DFT results

r2SCAN+rVV10 predicts that one triplet O2 molecule in ordinary-density a-SiO2 constructed with a bond-switching algorithm (lowest-energy site in one cell, centered 3.15 Å from the nearest atom of the pristine glass, shortest O–O contact 3.14 Å) (remark: not checked against measurements; the glass is a bond-switching model; the search can miss sites where the gas takes an electron or reacts) has a solution energy (from the free gas, negative if bound) of -0.31 eV and a zero-point correction to the solution energy of 0.02 eV.
DFT (r2SCAN) gives an O atom (bonded to 1 In and 2 Zn at 1.92 to 2.04 Å) in a-InGaZnO4 (low density, 4.75 g/cc) (no defects, quench #1) (remark: such values missed their lab check; a learned potential made the glass) a quadrupole coupling C_Q of ¹⁷O of -3.75 MHz and a field-gradient asymmetry η of 0.76.